Calculated properties

At the RPBE level, epitaxial Pt strained to the in-plane lattice of W(110) (remark: the same calculation in r2SCAN+rVV10 missed its lab check on wetting) shows an energy per atom to add monolayer 1 from the unstrained bulk metal (negative if it wets) of -1.07 eV, an energy per atom to add monolayer 2 from the unstrained bulk metal of 0.01 eV, an energy per atom to add monolayer 3 from the unstrained bulk metal of 0.19 eV, a change in surface energy from the first monolayer, against the bulk metal of -2.38 J/m², a binding energy per atom of the first monolayer against free atoms (positive if bound) of 5.90 eV and an energy per atom to bury the first monolayer under the substrate's top layer of 1.04 eV.
According to DFT-PBEsol, polar orthorhombic HfO₂ (space group 29) with a cation-site Ce fraction of 6.25% ((111) film at -1% biaxial strain, one quasi-random Hf30Ce2O64 cell, single domain, axis 1 the long one and 3 along the polarization as counted from fluorite) (remark: not checked against measurements) has an elastic constant C44 of 89 GPa, an elastic constant C55 of 91 GPa and an elastic constant C66 of 130 GPa.
At the HSE06-D3(BJ) on r2SCAN+rVV10 geometries level, a parallel bilayer of SnSe2 on ZrSe2 midway between AbC AbC and AbC BcA stacking (sites lettered from the bottom, anions in capitals, strained to a common lattice) (remark: not checked against measurements) shows an electrostatic potential step (vacuum above minus below) of -9.5 mV.
At the DFT-r2SCAN level, the Ti_Mo-C_i pair in Mo (molybdenum) in Im3̄m (108-site supercell) (remark: not checked against measurements; the interaction reaches far, so further shells and periodic images may matter) shows a binding energy (of the most stable configuration found, positive if they attract) of 0.308 eV.
At the harmonic transition-state theory on RPBE//rev-vdW-DF2 level, the elementary step COH* → OH* + C* on NiSi(111) with mixed Ni/Si termination shows a log10 of the forward rate constant in s⁻¹ (200 °C) of 7.7, a log10 of the forward rate constant in s⁻¹ (300 °C) of 8.5 and a log10 of the forward rate constant in s⁻¹ (400 °C) of 9.1.
At the scalar-relativistic CCSD(T) level, an isolated pair of neutral Br and Au atoms (lowest electronic state found, relative to the separate atoms) (remark: not checked against measurements; less sure, as one determinant describes the pair poorly) shows an interaction energy (0.6 Å apart) of 1732.2 eV and an interaction energy (0.7 Å apart) of 995.3 eV.
At the HSE06-D3(BJ)//r2SCAN+rVV10 level, the reaction O-H* + Hf(NEtMe)4 → O-Hf(NEtMe)3* + HNEtMe (first ligand exchange) on hydroxylated bixbyite In₂O₃(111) with 3.4 bridging OH/nm² (1.78 nm² cell) (remark: not checked against measurements) shows an adsorption energy before reaction (negative if bound) of -2.13 eV, a reaction energy (from the separated reactants to the separated products) of -1.05 eV, a reaction energy (from the separated reactants to the separated products, at the best site found) of -2.54 eV, a reaction energy (from the separated reactants to the adsorbed products, before desorption) of -2.20 eV and a desorption energy of the gaseous product of 1.15 eV.
According to PBEsol on rescaled r2SCAN geometries, an extra H atom in amorphous TiN (in one cell, at the most stable site, with nearby atoms Ti 1.91, Ti 1.93, Ti 2.02, Ti 2.02 Å away, without zero-point energy) (remark: not checked against measurements; a learned potential made the glass) has a solution energy at the most stable site (per atom, from H2 gas) of -0.86 eV.
At the ωB97M-V/C-PCM//B3LYP-D4 level, the aqueous cleavage of the Si-O bond of Si(OH)2F-OSiH3 (a cluster model of SiO2) by water (helped by acetic acid) (3 further explicit waters, etchant at 1 mol/L, associative path) (remark: this method missed its lab check) shows a Gibbs energy barrier at 25 °C (largest rise from the reactants or any minimum reached first) of 60.9 kJ/mol and a log10 of the Eyring rate per bond in s⁻¹ (25 °C, 1 mol/L of etchant) of 2.1.
According to PBEsol on r2SCAN geometries, a single K atom inserted into the a-Si:H network at 10 at.% H (charge +1, Fermi level at mid-gap, mean over cells' lowest sites) (remark: not checked against measurements; a learned potential made the glass; the glass settled further in some cells; this method may prefer other sites) has a solution energy (against bulk K) of -1.26 eV and a solution energy (against a free K atom) of -2.19 eV.
According to HSE06-D3(BJ)//r2SCAN+rVV10, the reaction Hacac → acac* + H* (by O-H scission, opening one of the surface's Si-Si bonds; Hacac = acetylacetone (enol)) on H-terminated Si(100)-(2×1), one H per surface dimer atom (1.18 nm² cell) (remark: not checked against measurements) has a reaction energy (from the separated reactants to the adsorbed products, with the surface annealed) of -0.49 eV.
According to DFT-HSE06, an As dangling bond (backed by one As, one Ga and one In) with added F near the interface of Al2O3 on As-terminated In0.5Ga0.5As(001) (1.3 Å into the In0.5Ga0.5As from interface 2, the lower As-terminated (001) face of In0.5Ga0.5As against Al2O3) (remark: one site in one model; one charge is only metastable; a lower structure may be missing; the passivant doesn't stay bonded at the defect; the defect moves or rebonds away from this site; a nearby site is lower; a lower state of another sort isn't counted; this method missed its lab check) has a transition level above valence band of In0.5Ga0.5As (0/-1) of -0.23 eV.
At the ωB97X-D3(BJ) level, the gas-phase reaction HfCpCl3 + cyclo[OSiH2OSiH2OSiH2] → Hf(OSiH2OSiH2OSiH2Cl)CpCl2 (second reactant: a molecular model of a siloxane ring of three Si; surface modeled: silica) shows a Hf-Cl distance (broken bond, in the product) of 3.95 Å, a Hf-Cl Mayer bond order (broken bond, in the product) of 0.06, a Hf-O distance (new bond in the product) of 1.93 Å, a Hf-O Mayer bond order (new bond in the product) of 1.02, a Si-Cl distance (new bond in the product) of 2.07 Å and a Si-Cl Mayer bond order (new bond in the product) of 1.06.
According to transition-state theory on ωB97M(2)//PBE0-D3(BJ), the gas-phase reaction AsH2(SH) → AsH + H2S (remark: not checked against measurements; the products need a change of spin) has a log10 of the high-pressure rate constant in s⁻¹ (200 °C) of -8.8, a log10 of the high-pressure rate constant in s⁻¹ (300 °C) of -4.9 and a log10 of the high-pressure rate constant in s⁻¹ (400 °C) of -2.1.
At the ωB97M-V//ωB97X-D3(BJ) level, the gas-phase dissociation GaH2(NHMe)⁻ → GaH2 + NHMe⁻ (remark: not checked against measurements; the ion is at best metastable) shows a dissociation energy at 0 K of 3.11 eV.
According to HSE06 on r2SCAN geometries, an O atom (bonded to 1 In and 3 Zn; 3.41 Å from the defect) at an O vacancy holding two H (charge +2; as one H on metal and a hydroxyl; the missing O was bonded to 2 In, 1 Ga and 1 Zn; nearest metals In at 2.0 Å, Zn at 2.1 Å, Ga at 2.3 Å, In at 2.8 Å and Zn at 3.2 Å) in InGaZnO₄ (amorphous) (remark: such values missed their lab check; a learned potential made the glass) has a quadrupole coupling C_Q of ¹⁷O of 3.86 MHz.
According to r2SCAN+rVV10, wurtzite AlN doped with 8.33% B on the cation sites ((0001) film at +3% biaxial strain, one quasi-random Al44B4N48 cell) (remark: not checked against measurements) has a longitudinal sound speed along c at open circuit of 10.62 km/s.
According to transition-state theory with Eckart tunneling on PBE0-D3(BJ)//ωB97X-D3(BJ), the gas-phase reaction CH3CH2OH + SiH(OSiH3)3 → H2 + Si(OSiH3)3(OCH2CH3) (second reactant: a molecular model of a hydride; surface modeled: silica) (remark: not checked against measurements) has a log10 of the rate constant in cm³ molecule⁻¹ s⁻¹ (100 °C, high-pressure limit) of -29.8, a log10 of the rate constant in cm³ molecule⁻¹ s⁻¹ (200 °C, high-pressure limit) of -26.8, a log10 of the rate constant in cm³ molecule⁻¹ s⁻¹ (300 °C, high-pressure limit) of -24.8 and a log10 of the rate constant in cm³ molecule⁻¹ s⁻¹ (400 °C, high-pressure limit) of -23.4.
At the r2SCAN+rVV10 level, initially unpassivated iridium (111) surface with fluorine adsorbed to an areal density of 1.3 atoms/nm² (0.76 nm² cell) shows a mean Bader charge (added F bonded to 1 Ir) of -0.59 e and a mean F-Ir bond length (added F bonded to 1 Ir) of 1.942 Å.
According to HISS, the Ti_In-H complex near the amorphous Al₂O₃/bixbyite In₂O₃(001) interface (3.7 Å into the bixbyite In2O3 from interface 1) (remark: one site in one model; not checked against measurements) has a binding energy (positive if bound) relative to a free H atom (charge +1 before and after) of 2.14 eV, a binding energy (positive if bound) relative to a free H atom (Fermi level at the VBM of bixbyite In2O3) of 5.22 eV, a binding energy (positive if bound) relative to a free H atom (Fermi level at mid-gap of bixbyite In2O3) of 3.45 eV and a binding energy (positive if bound) relative to a free H atom (Fermi level at the CBM of bixbyite In2O3) of 2.14 eV.
At the HISS + transition-state theory with a kT/h prefactor level, a near-interface Ge dangling bond with three O back-bonds at GeO₂/Ge(001) (3.7 Å into the amorphous GeO2 from interface 2, total charge 0, reaction: Ge-H + H′2 → Ge-H′ + HH′) (remark: one path at one site in one model; the products have a lower arrangement; not checked against measurements) shows a log10 of the zero-point-corrected reverse rate per second (at 125 °C) of -26.3 and a log10 of the zero-point-corrected reverse rate per second (at 400 °C) of -10.0.
According to ωB97M-V//ωB97X-D3(BJ), AlFCl⁻(g) → AlCl(g) + F⁻(g) (remark: not checked against measurements) has a dissociation energy at 0 K of 3.38 eV.
According to DFT-HSE06, Mg on Sn's site in rutile SnO2 in P42/mnm (in its lowest form at each charge) (remark: not checked against measurements) has a relaxation volume (charge -2, Fermi level at the valence band top) of 2.0 Å³, a relaxation volume (charge -2, Fermi level at the conduction band bottom) of -15.7 Å³, a slope of the formation energy with tensile biaxial strain in the (001) plane (charge -2, Fermi level at the valence band top) of -50 meV/% and a slope of the formation energy with tensile strain under uniaxial stress along [100] (charge -2, Fermi level at the valence band top) of -10 meV/%.
At the transition-state theory on ωB97M(2)//PBE0-D3(BJ) level, the gas-phase reaction P(OiPr)3 + NH3 → P(NH2)(OiPr)2 + iPrOH (remark: not checked against measurements; the barrier from the reactants' complex may be much higher) shows a log10 of the rate per molecule in s⁻¹ under 100 Pa of the co-reactant (200 °C) of -22.3, a log10 of the rate per molecule in s⁻¹ under 100 Pa of the co-reactant (300 °C) of -18.1 and a log10 of the rate per molecule in s⁻¹ under 100 Pa of the co-reactant (400 °C) of -15.1.
At the transition-state theory on r2SCAN+rVV10 level, the reaction Si-C + HF → Si-F + H-C of one molecule with one Si-C bond in hydrogenated amorphous silicon carbonitride (SiCN:H) with 21% H (modelled as Si46N32C26H28) (at one 1.91 Å bond picked for a low product, with the attacked Si bonded to 2 N and 2 C, and the leaving C to 1 H and 3 Si at angles of 84°, 114° and 122° to the bond) (remark: not checked against measurements; the glass is a bond-switching model; this glass's gap and easiest reactions may be those of defects; no tunnelling or back reaction) shows a log10 of the rate constant in s⁻¹ (once the molecule is beside the bond, 400 °C) of 3.2, a log10 of the rate per bond in s⁻¹ (in equilibrium with the gas at 1 bar, 400 °C) of 1.0, a log10 of the rate constant in s⁻¹ (once the molecule is beside the bond, 900 °C) of 7.3 and a log10 of the rate per bond in s⁻¹ (in equilibrium with the gas at 1 bar, 900 °C) of 3.0.
In the lab, NiSi2 (Fm-3m) shows a formation enthalpy of -20.85 kcal/mol (298 K). According to optB88-vdW//rev-vdW-DF2 in VASP, CaF2-type nickel disilicide has an energy of formation of -0.25 eV per atom.
At the optB86b-vdW on r2SCAN geometries level, vacancy-assisted Co migration in VN (vanadium(III) nitride) in P6̄m2 (on N's site, paired with a vacancy of N) (remark: the same calculation in r2SCAN missed its lab check; an upper bound; a lower path may be missing) shows an activation energy of diffusion at a fixed vacancy concentration of 2.34 eV.
According to transition-state theory on r2SCAN+rVV10, an Ir monomer at a close-packed step on W(110) (remark: this method missed its lab check on barriers; the slab's magnetism may be an artefact) has a rate per path of hopping along the step's foot (25 °C) of 0.50 s⁻¹, a rate per path of hopping along the step's foot (100 °C) of 170 s⁻¹, a rate per path of hopping along the step's foot (250 °C) of 140000 s⁻¹ and a rate per path of hopping along the step's foot (400 °C) of 5.4e+06 s⁻¹.
According to DFT-PBEsol, V_Al–V_Mo complex in Al-Mo compound Al₈Mo₃ in C2/m (cell with β = 101°) (remark: the same calculation in r2SCAN missed its lab check on diffusion in compounds; a lower path may exist; the path runs obliquely to this direction) has a migration barrier (along a) of 3.77 eV, an activation energy of diffusion, formation plus migration (along a, stoichiometric crystal at 300 °C) of 6.74 eV and a migration barrier counted from the lowest metastable state on its path (along a) of 3.35 eV.
At the HISS level, a Si vacancy with added H near the interface of SiO2 on the polar faces of 4H-SiC (3.2 Å into the 4H-SiC from interface 1, the Si face, (0001), of 4H-SiC against SiO2) (remark: one site in one model; the defect moves or rebonds away from this site; not checked against measurements) shows a passivation reaction energy (negative if exothermic) exchanging atoms with H2 molecules (Fermi level at mid-gap of 4H-SiC) of -1.73 eV.
At the RPBE//rev-vdW-DF2 level, the reaction Ti(N(CH3)2)2Cl2* + H* → Ti(N(CH3)2)Cl2* + HN(CH3)2* on N/Ti-terminated TiN(100) (remark: the saddle is only one stage's, and another may be higher; DFT didn't follow the whole path) shows an activation barrier from the separately adsorbed reactants of 1.07 eV.
At the B2GP-PLYP-D3(BJ)//ωB97X-D3(BJ) level, the gas-phase dissociative ionization e⁻ + HfCp2Cl → HfCp2 + Cl⁺ + 2 e⁻ (remark: not checked against measurements; a ground state's spin is unsure) shows a thermochemical threshold energy at 0 K of 18.39 eV.